Simulation summary

At the HSE06 hybrid DFT level, B on Si's site next to interstitial Mn in diamond cubic Si (Fd-3m) (charge +1, spin 5/2, about C3v symmetry, nucleus: Si with 4 Si at 2.35 to 2.36 Å, 4.64 Å from the atom with the most spin, mean of 3 alike) (remark: the isotropic part lacks core polarization) shows an isotropic ²⁹Si hyperfine coupling a of -1.64 MHz and an axial ²⁹Si hyperfine coupling b (A∥ = a + 2b) of -0.29 MHz.